- TiSn2Te6 (space group No. 162): HSE06+D3(BJ) Hill shear modulus 10.43 GPa, Young's modulus (Voigt–Reuss–Hill average) 29.04 GPa, second-order elastic constant C11 77.30 GPa, second-order elastic constant C12 39.00 GPa, second-order elastic constant C13 33.17 GPa, second-order elastic constant C33 49.81 GPa
- CrCuTe4 (space group No. 10): PET-OMat-S (machine-learned potential) Hill shear modulus 17.17 GPa, Young's modulus (Voigt–Reuss–Hill average) 41.73 GPa, Poisson's ratio (Hill) 0.215, longitudinal sound speed in the polycrystalline material 2.693 km/s, S-wave velocity of the polycrystalline material 1.622 km/s, elastic-constant Debye temperature T_D 179.0 K
- La7Al (space group No. 225): SevenNet-0 (machine-learned potential) Hill shear modulus 6.86 GPa, Young's modulus (Voigt–Reuss–Hill average) 18.95 GPa, second-order elastic constant C11 34.68 GPa, second-order elastic constant C12 22.63 GPa, second-order elastic constant C44 7.47 GPa, Poisson's ratio (Hill) 0.382
- Cd3Hg2Te5 (space group No. 160): PBEsol Hill shear modulus 13.97 GPa, Young's modulus (Voigt–Reuss–Hill average) 37.68 GPa, second-order elastic constant C11 64.35 GPa, second-order elastic constant C12 32.47 GPa, second-order elastic constant C13 28.08 GPa, second-order elastic constant C33 67.80 GPa
- HfVCN (space group No. 187): PET-MAD-S 1.6 (machine-learned potential) Hill shear modulus 160.4 GPa, Young's modulus (Voigt–Reuss–Hill average) 398.0 GPa, second-order elastic constant C11 479.6 GPa, second-order elastic constant C12 143.2 GPa, second-order elastic constant C13 121.0 GPa, second-order elastic constant C33 573.6 GPa
- LaNi4Ga (space group No. 65): PET-OMat-S (machine-learned potential) Hill shear modulus 53.66 GPa, Young's modulus (Voigt–Reuss–Hill average) 141.1 GPa, Poisson's ratio (Hill) 0.314, longitudinal sound speed in the polycrystalline material 4.896 km/s, S-wave velocity of the polycrystalline material 2.548 km/s, elastic-constant Debye temperature T_D 345.4 K
- Ag2GeS2Te (space group No. 44): PBEsol Hill shear modulus 15.91 GPa, Young's modulus (Voigt–Reuss–Hill average) 43.76 GPa, Poisson's ratio (Hill) 0.375, longitudinal sound speed in the polycrystalline material 3.824 km/s, S-wave velocity of the polycrystalline material 1.708 km/s, elastic-constant Debye temperature T_D 197.9 K
- Ca2MnO3 (space group No. 164): PBEsol Hill shear modulus 55.37 GPa, Young's modulus (Voigt–Reuss–Hill average) 145.4 GPa, second-order elastic constant C11 215.7 GPa, second-order elastic constant C12 101.9 GPa, second-order elastic constant C13 77.72 GPa, second-order elastic constant C33 223.1 GPa